First-principles data

MACE-MPA-0 (machine-learned potential) run on PtPd3Co4 [I4/mmm] finished: Debye temperature derived from elastic moduli = 396.9 K
HSE06 run on K2ZrH6 [P-62m] finished: Debye temperature derived from elastic moduli = 436.4 K
MACE-MPA-0 (machine-learned potential) run on Al2In4NAs5 [Pm] finished: Debye temperature derived from elastic moduli = 259.7 K
GGA-PBEsol run on Pt5Ru [Cmmm] finished: Debye temperature derived from elastic moduli = 312.4 K